Simulation summary

With r²SCAN, we obtain for an unsupported Ø 0.58 nm nanowire with [2-1-10] axial orientation, made of Pt2Al3 (#164) (modeled as a periodic Al4Pt3 cell of 7 atoms) (remark: not checked against measurements; magnetic here, unlike the bulk, perhaps spuriously) an energy ΔE above the bulk crystal at T = 0 K with Pt metal as the reservoir for atoms in excess of stoichiometry of 1.254 eV atom⁻¹ and an E_excess/A_nominal at 0 K (surplus atoms vs. metallic Pt) of 1.83 J/m².